crystal  space group  functional  formation energy [eV per atom]
BaSrZrTiO6  I-4  SevenNet-l3i5 (machine-learned potential)  -3.16